Computed values

Q: What does DFT (r2SCAN) give for Zr10N8H (P-1, #2)?
A: The E_f is -1.70 eV per atom.

Q: What does DFT (r2SCAN) give for CaCu9Ga2 (I41/amd)?
A: The E_f is -0.12 eV per atom.

Q: What does DFT (r2SCAN) give for Li2Cd2O3 (C2/m, #12)?
A: The E_f is -1.51 eV per atom.

Task: estimate the DFT (PBEsol) result for Zr3Te (I-4, #82).
Answer: E_f -0.57 eV per atom

Q: What does r²SCAN+rVV10 give for Ta4Ga2N (Pbam)?
A: The E_f is -0.57 eV per atom.

Task: estimate the r²SCAN+rVV10 result for Co2SbTe (P-6m2, #187).
Answer: E_f -0.04 eV per atom

Task: estimate the DFT (r2SCAN) result for ZrTa63N64 (Fm-3m, #225) (treated as non-magnetic).
Answer: E_f -1.00 eV per atom

Q: What does r²SCAN+rVV10 give for Bi23AuTe24Se24 (Cm, #8)?
A: The E_f is -0.26 eV per atom.

Task: estimate the hybrid DFT (HSE06) result for CaTa2O6 (Pm-3).
Answer: E_f -3.04 eV per atom

Task: estimate the DFT (r2SCAN) result for Cu7Ge (Pmmn, #59).
Answer: E_f 0.01 eV per atom

Q: What does DFT (r2SCAN) give for Nb3P (P42/n) (no spin)?
A: The E_f is -0.73 eV per atom.

Q: What does r²SCAN+rVV10 give for Th5Tc3 (P63/mcm)?
A: The E_f is -0.16 eV per atom.

Q: What does r²SCAN+rVV10 give for CaZnBi2 (I4/mmm, #139)?
A: The E_f is -0.46 eV per atom.

Q: What does r²SCANh give for Y7TiNb8O32 (C2, #5)?
A: The E_f is -3.42 eV per atom.

Task: estimate the r²SCAN0 result for Cs24Pr7TiO24 (Cm).
Answer: E_f -1.97 eV per atom

Task: estimate the DFT (r2SCAN) result for Hf27Zr26RuN54 (P-1, #2).
Answer: E_f -1.88 eV per atom

Task: estimate the DFT (r2SCAN) result for Ta3SiN (Cmcm, #63).
Answer: E_f -0.84 eV per atom

Q: What does DFT (r2SCAN) give for Ni5Cu3 (R-3m, #166)?
A: The E_f is 0.05 eV per atom.

Q: What does DFT (r2SCAN) give for Lu2O2(O2) (C2/m)?
A: The E_f is -3.20 eV per atom.

Task: estimate the r²SCAN+rVV10 result for Ba4In2Te2Se5 (P4/mbm).
Answer: E_f -1.73 eV per atom

Task: estimate the DFT (r2SCAN) result for Li3YCu8 (P3m1, #156).
Answer: E_f -0.10 eV per atom

Experiment gives AgF (Fm-3m) a formation enthalpy of -48.5 kcal/mol (NaCl type, 298 K).
Task: estimate the DFT (r2SCAN) result for NaCl-type AgF.
Answer: E_f -1.15 eV per atom

Q: What does DFT (r2SCAN) give for SrSc17B36 (R-3m, #166)?
A: The E_f is -0.81 eV per atom.

Q: What does DFT (r2SCAN) give for Ca2PCl (R-3m, #166)?
A: The E_f is -1.93 eV per atom.